Computed values

β-Si3N4(0001) with 6.0 OH and 6.0 NH per nm², reaction O-H* + RuO4 → O-RuO3(OH)*, 1.50 nm² cell, gas at 10 Pa | transition-state theory on rev-vdW-DF2//r²SCAN+rVV10 (remark: this method missed its lab check on sticking probabilities; the slab has a lower form) | Arrhenius activation energy of the reaction from the adsorbed state at 250 °C 1.09 eV | log10 of the first-order rate constant for reaction of the adsorbed species, in s⁻¹, at 250 °C 1.8 | log10 k$_r$ (reverse reaction, k$_r$ in s⁻¹) at 250 °C 11.9 | lg(r$_f$ / s⁻¹) per site, reverse reaction excluded, T = 250 °C -7.2
Co(PF3)3 adsorbed on Co/Si-terminated CoSi2(110) | r²SCAN+rVV10//rev-vdW-DF2 (remark: the same calculation in rev-vdW-DF2 missed its lab check) | E$_{form}$ using solid Co and HF, PH$_3$ and H$_2$ gases as references -8.54 eV
amorphous gallium zinc oxide with an atomic Ga:Zn ratio of 1:5, Zn atom (bonded to 4 O; 3.59 Å from the defect) at an O vacancy (charge +2; the missing O was bonded to 1 Ga and 3 Zn; nearest metals Zn at 2.1 Å, Zn at 2.2 Å, Zn at 2.3 Å, Ga at 2.4 Å and Zn at 3.5 Å) | HSE06 on r²SCAN geometries (remark: such values missed their lab check; a learned potential made the glass; includes a lasting rearrangement of the glass; the sign means little, as η is near 1) | nuclear quadrupole coupling constant C_Q of ⁶⁷Zn -24.4 MHz
the gas-phase reaction ZnCl(NEtMe) → ZnCl + NEtMe | PBE0-D3(BJ) | d(Zn-N) to the leaving ligand in the reactant 1.793 Å | total Wiberg-Mayer bond order to the leaving ligand 0.54 | k$_{rel}$ (relaxed force constant) of the bond undergoing dissociation 364 N/m | q$_{Bader}$(LG), reactant (LG = leaving group) -0.49 e | electronic dissociation energy to unrelaxed fragments 280 kJ mol⁻¹
the gas-phase reaction MoO2Br2 → MoOBr2 + O | RPBE//PBE0-D3(BJ) (remark: not checked against measurements) | heat of reaction, ΔH, at 298 K 621.6 kJ mol⁻¹
fcc iridium | DFT-PBEsol (remark: not checked against measurements) | ρ₀λ figure of merit in the constant-mean-free-path approximation 3.68 ×10⁻¹⁶ Ω m²
gas-phase reaction BH2(OH) → BH(OH) + H | a collision-limit estimate on PBE0-D3(BJ) (remark: not checked against measurements) | upper-limit estimate of log10(k$_∞$ / s⁻¹) at T = 200 °C -29.3 | upper-limit estimate of log10(k$_∞$ / s⁻¹) at T = 300 °C -21.3 | upper-limit estimate of log10(k$_∞$ / s⁻¹) at T = 400 °C -15.6
gas-phase electron-impact dissociative ionization e + IrI(CO)₃ → IrI(CO)₂⁺ + CO + 2e | B2GP-PLYP-D3(BJ)//ωB97X-D3(BJ) (remark: not checked against measurements) | reaction threshold energy from thermochemistry at 0 K 10.74 eV